Task: estimate the r2SCAN+rVV10 result for the reaction O-H* + BCl3 + pyridine → O-BCl2* + pyridine·HCl (first ligand exchange) on α-cristobalite SiO2(101) with 4.9 single silanols per nm² (1.63 nm² cell).
Answer: zero-point correction to the co-adsorption energy of both molecules before reaction 0.12 eV and zero-point contribution to the reaction energy, with reactants and products each at infinite separation -0.04 eV

Task: estimate the r2SCAN+rVV10 result for the etch step (*Ge)GeF3 + HF(g) + H2O(g) → *GeH + GeF4(g) + H2O(g) (HF breaking the last Ge-Ge back bond, with H2O as the proton's relay; once the site has reacted with 2 HF) on Ge(111):H (1 H per top Ge) (1.25 nm² cell).
Answer: ΔE_ZPE (coadsorption of both molecules, before reaction) 0.18 eV

Q: What does r2SCAN+rVV10 give for the reaction N-AlCl2* + NH3 + NH3 → N-AlCl(NH2)* + NH3·HCl (co-reactant's ligand exchange; following N-H* + AlCl3 → N-AlCl2* + HCl; the grafted Al is bonded to one N and two NH2 of the surface) on β-Si3N4(0001) substrate with reactive-site densities of 6.0 NH2/nm² and 6.0 NH/nm² (1.50 nm² cell)?
A: The zero-point correction to the co-adsorption energy of both molecules before reaction is 0.16 eV.